Simulation summary

crystal & space group & system & method & remark & substitution energy E$_{sub}$ [eV] \\
\hline
L12 TiIr$_3$ & - & Lu substitutional on Ti (Lu$_{Ti}$), substitution level 1/8 & vdW-DF2 & doubtful: it includes the strain energy of another functional's geometry & 0.60 \\
NiAl & I41/amd & Zn substituting for Al, 1 in 18 & PET-OMat-S (machine-learned potential) & - & 0.68 \\